Computed values

| Compound | Symmetry | Case | Method | Remark | Surface energy per unit area [J/m2] |
|---|---|---|---|---|---|
| double perovskite Sr₂CdWO₆(101̄) surface | P2₁/c | - | r2SCAN | - | 1.1 |
| chalcopyrite ZnGeAs₂(100) surface | - | - | r2SCAN | - | 0.8 |
| CoAl₃O₆(011̄5) surface | R3̄c | spin polarization neglected | r²SCAN+U | - | 2.2 |
| YHf2 | P6/mmm | (21-30) surface | r2SCAN | - | 1.6 |
| CsBaSr₂Mg₇Al₉N₁₆(31̄0) surface | P1 | - | r2SCAN | may be polar | 1.3 |
| Sr₄Be₂Sb₂S₃(011̄4) surface | P3̄m1 | - | r²SCAN+rVV10 | - | 0.6 |
| B2 PdBe(110) surface | - | - | r2SCAN | - | 1.8 |
| Co₂NiPt₃(201) surface | P2₁/m | - | r2SCAN | - | 1.8 |
| Li₂B₆O₉F₂(111̄) surface | Cc | - | r2SCAN | - | 0.6 |
| CaThBi₂(001) surface | P4/mmm | - | r2SCAN | - | 0.6 |
| MoS₃(201̄) surface | P2₁/m | - | r²SCAN+rVV10 | - | 0.2 |
| NaMoN₂(101̄3) surface | P6₃/mmc | - | r2SCAN | - | 1.0 |